| Crystal | Space group | Functional | Average DOS within approximately ±0.4 eV of the Fermi level [states/eV per atom] |
|---|---|---|---|
| Hf1 In1 Mg2 | C2/m, No. 12 | HSE12s | 0.363 |